Task: estimate the r2SCAN+rVV10 result for AlSn2Bi [R-3m].
Answer: enthalpy of formation 0.17 eV per atom

Q: What does r2SCAN+rVV10 give for titanium oxynitrate (TiO(NO3)2) [Pnma, #62]?
A: The enthalpy of formation is -1.17 eV per atom.

Q: What does DFT (r2SCAN) give for Nb2V3Sb4 [C2/m, #12]?
A: The enthalpy of formation is -0.25 eV per atom.

Q: What does r2SCAN+U+rVV10 give for Mg3Co9Si16O39(CN)F9 [P1, #1]?
A: The enthalpy of formation is -2.67 eV per atom.